First-principles data

[r2SCAN+D3(BJ)] PtTeS in P3m1: density of states within about 0.4 eV of the Fermi level = 0.266 states/eV per atom, highest zone-centre vibration of the computed cell = 276.8 cm⁻¹
[DFT (LDA)] L11 PdAg in R-3m, rhombohedral: density of states within about 0.4 eV of the Fermi level = 0.863 states/eV per atom, highest zone-centre vibration of the computed cell = 196.4 cm⁻¹
[DFT (PBEsol)] FeCo3B2 in Fmm2: density of states within about 0.4 eV of the Fermi level = 0.962 states/eV per atom, spin polarisation near the Fermi level = -45.08 %, shear modulus (Hill average) = 109.9 GPa, Young's modulus (Hill average) = 290.8 GPa, highest zone-centre vibration of the computed cell = 554.4 cm⁻¹, largest spin moment on one atom = 1.947 μB
[DFT (PBEsol)] Ti2PbO2 in I4/mmm, tetragonal: density of states within about 0.4 eV of the Fermi level = 0.758 states/eV per atom, spin polarisation near the Fermi level = 37.67 %, highest zone-centre vibration of the computed cell = 600.2 cm⁻¹, largest spin moment on one atom = 0.390 μB